DFT results

| Crystal | Case | Method | Remark | Result |
|---|---|---|---|---|
| a-TiO2 (4.1 OH/nm²) | reaction aniline → aniline* (which only swaps a proton with the surface), 1.46 nm² periodic slab model | r2SCAN+rVV10 | one patch of a glass that a learned potential made; the saddle may be that of another motion | H-O distance at the transition state (a bond that the reaction forms) 0.96 Å; N-Ti distance at the transition state (a bond that the reaction forms) 1.95 Å; N-H distance at the transition state (a bond that the reaction breaks) 3.68 Å; lower bound on the transition state's imaginary frequency 210 cm-1 |
| a-SiO2 (4.1 OH/nm²) | reaction C2F3O2* + H* → CF3COOH at a full inhibitor layer of CF3COOH (bound by CF3COOH + OH* → C2O2F3* + H2O; 3.4 per nm²), 1.45 nm² periodic slab model | r2SCAN+rVV10 | one patch of a glass that a learned potential made; the slab has a lower form | H-O distance at the transition state (a bond that the reaction forms) 1.12 Å; O-Si distance at the transition state (a bond that the reaction forms) 1.91 Å; O-H distance at the transition state (a bond that the reaction breaks) 1.31 Å; O-Si distance at the transition state (a bond that the reaction breaks) 1.80 Å; lower bound on the transition state's imaginary frequency 196 cm-1; zero-point correction to the activation barrier -0.07 eV |
| a-HfO2 (6.7 OH/nm²) | reaction C3H7O* + H* → iPrOH at a full inhibitor layer of isopropanol (bound by iPrOH + OH* → C3H7O* + H2O; 5.0 per nm²), 1.19 nm² periodic slab model | r2SCAN+rVV10 | one patch of a glass that a learned potential made | H-O distance at the transition state (a bond that the reaction forms) 1.24 Å; O-H distance at the transition state (a bond that the reaction breaks) 1.20 Å; O-Hf distance at the transition state (a bond that the reaction breaks) 2.26 Å; lower bound on the transition state's imaginary frequency 949 cm-1; zero-point correction to the activation barrier -0.11 eV |